Simulation summary

- HF adsorbed on Si-terminated Mo3Si(110) precovered with 14.8 F per nm², 1.35 nm² cell: rev-vdW-DF2 (remark: the surface itself rearranges; the layer rearranges into a lower form than its reference; may include a further rebuilding of the surface) net adsorbate charge (Bader partitioning of the electron density) -0.01 e, ΔΦ<sub>ads</sub> 0.10 eV, maximum harmonic vibrational wavenumber of the adsorbate 3767 cm⁻¹
- Mo(PhMe) adsorbed on Mo(110) precovered with 9.1 O per nm², 1.75 nm² surface supercell: rev-vdW-DF2 net adsorbate charge (Bader partitioning of the electron density) 0.91 e, ΔΦ<sub>ads</sub> -1.06 eV, maximum harmonic vibrational wavenumber of the adsorbate 3124 cm⁻¹
- SiH<sub>2</sub>I on Si-terminated TaSi<sub>2</sub>(10-12) with 7.9 preadsorbed CH<sub>3</sub> per nm², 1.53 nm² surface supercell: rev-vdW-DF2 (remark: the surface itself rearranges; the layer rearranges into a higher form than its reference, and a lower one may exist; an adsorbed state may be short-lived; the layer has a lower arrangement that the search missed) net adsorbate charge (Bader partitioning of the electron density) -0.76 e, ΔΦ<sub>ads</sub> 0.14 eV, maximum harmonic vibrational wavenumber of the adsorbate 1607 cm⁻¹
- HCOOH on acac-precovered Ru(10-15) (1.8 acac/nm²), 1.69 nm² cell, acac: acetylacetonate: rev-vdW-DF2 net adsorbate charge (Bader partitioning of the electron density) -0.41 e, ΔΦ<sub>ads</sub> 0.32 eV, maximum harmonic vibrational wavenumber of the adsorbate 3370 cm⁻¹
- OH adsorbed on Ir(211) precovered with 14.6 F per nm², 1.09 nm² cell: rev-vdW-DF2 (remark: the layer rearranges into a higher form than its reference, and a lower one may exist; the layer has a lower arrangement that the search missed) net adsorbate charge (Bader partitioning of the electron density) -0.25 e, ΔΦ<sub>ads</sub> -0.21 eV, maximum harmonic vibrational wavenumber of the adsorbate 3096 cm⁻¹
- adsorbed Si<sub>2</sub>Cl<sub>6</sub> on iPr-dad-precovered (0.6 nm⁻²) Ni/Si-terminated NiSi(111), 1.54 nm² cell, iPr-dad: 1,4-diisopropyl-1,4-diazabutadiene: rev-vdW-DF2 net adsorbate charge (Bader partitioning of the electron density) -0.10 e, ΔΦ<sub>ads</sub> 0.14 eV, maximum harmonic vibrational wavenumber of the adsorbate 579 cm⁻¹
- CH3C(O)CHC(CH2)O adsorbed on Al-terminated NiAl(100): rev-vdW-DF2 net adsorbate charge (Bader partitioning of the electron density) -3.28 e, adsorption-induced work function shift Δφ for a surface area of 1.0 nm² per adsorbate -0.36 eV, maximum harmonic vibrational wavenumber of the adsorbate 3065 cm⁻¹
- O<sub>2</sub> adsorbed on the Rh(211) surface precovered with 2.8 × 10^14 CH<sub>2</sub>CHCH<sub>2</sub>/cm², 1.07 nm² surface supercell: rev-vdW-DF2 net adsorbate charge (Bader partitioning of the electron density) -0.73 e, ΔΦ<sub>ads</sub> 0.35 eV, maximum harmonic vibrational wavenumber of the adsorbate 772 cm⁻¹
- H<sub>2</sub> adsorbed on Si(111)-(1×1)-Cl with monolayer Cl termination of the top Si atoms, 0.87 intact molecules per nm²: r²SCAN+rVV10 Bader net charge on the adsorbed molecule or its fragments 0.00 e, VL shift upon adsorption 0.00 eV
- SiH<sub>2</sub>I<sub>2</sub>/θ-TaN(0001) with a full monolayer of NH on the next-layer N positions, 1.12 intact molecules per nm²: r²SCAN+rVV10 (remark: an idealized termination; at best metastable, as a reacted form is lower in r2SCAN+rVV10) Bader net charge on the adsorbed molecule or its fragments 0.02 e, change in work function on adsorption (ΔΦ) 0.07 eV
- Si2H6 adsorbed on bare GaN(10-10), coverage 1.01 per nm², intact: r²SCAN+rVV10 (remark: at best metastable, as a reacted form is lower in r2SCAN+rVV10; some Bader basins are ill defined) Bader net charge on the adsorbed molecule or its fragments 0.01 e
- Hf(MeCp)2(NH3) adsorbed on Hf/N-terminated HfN(100): rev-vdW-DF2 (remark: some starts fell apart, so it may be short-lived) net adsorbate charge (Bader partitioning of the electron density) -0.81 e, adsorption-induced work function shift Δφ for a surface area of 1.54 nm² per adsorbate -0.35 eV, maximum harmonic vibrational wavenumber of the adsorbate 3391 cm⁻¹
- F adatom on Si-precovered tetragonal WSi<sub>2</sub>(112) (Si termination plus 14.5 Si adatoms/nm²), 1.24 nm² surface supercell: rev-vdW-DF2 (remark: the surface itself rearranges; the search may have missed a lower arrangement of the layer) net adsorbate charge (Bader partitioning of the electron density) -0.86 e, ΔΦ<sub>ads</sub> 0.18 eV, maximum harmonic vibrational wavenumber of the adsorbate 616 cm⁻¹